| compound | symmetry | method | elastic shear modulus [GPa] | Young's modulus E [GPa] | lateral contraction ratio ν | density [g/cm^3] | modulus of hydrostatic compression [GPa] | A<sub>U</sub> |
|---|---|---|---|---|---|---|---|---|
| tetragonal CaPd<sub>7</sub>As<sub>2</sub> | I4/mmm, No. 139 | r2SCAN | 36.1 | 99.2 | 0.37 | 9.19 | 130 | 0.25 |